{"formula": "Ni2Zr6N", "sg": "No. 12", "xc": "r2SCAN", "shortest Zr–N bond length [Å]": 2.26, "shortest Zr–Ni bond length [Å]": 2.59}
{"formula": "α-Zn2P2O7", "sg": "C2/c", "xc": "HSE06", "calculated E_g (direct) [eV]": 6.09, "calculated electronic band gap E_g with SOC included [eV]": 5.94}